Q: What does PET-MAD-S 1.6+D3(BJ) (machine-learned potential) give for cinnabar (HgS) (P3221) (-0.8% biaxial strain in the (11-20) plane)?
A: The energy difference ΔE with respect to the unstrained lattice is 0.536 meV per atom and the direction-averaged in-plane stress σ_ip (positive for tension) is -0.460 GPa.

Task: estimate the MACE-MPA-0 (machine-learned potential) result for TiSiC2 (P-4m2) (+1% uniaxial strain along [001]).
Answer: energy difference ΔE with respect to the unstrained lattice 0.465 meV per atom and uniaxial normal stress (compression negative) 1.239 GPa